First-principles data

r2SCAN gives BaScPt2Al (space group I-4m2) a bare conduction-electron plasma energy E$_{p}$ of 3.77 eV, a lowest unscreened intraband plasma energy over electric-field directions of 3.34 eV, a lowest bulk plasmon energy of 12.12 eV, a −Re(ε)/Im(ε) at a wavelength of 633 nm of 0.18, a solar absorptance α$_{s}$ (opaque) of 46 % and a light transmittance τ$_{v}$ of a 10 nm layer of 38 %.
r2SCAN gives PdPtCuZn (space group F$\bar{4}$3m) a reflectivity (450 nm) of 53 %, a reflectivity (550 nm) of 59 %, a reflectivity (633 nm) of 61 % and a reflectivity (650 nm) of 62 %.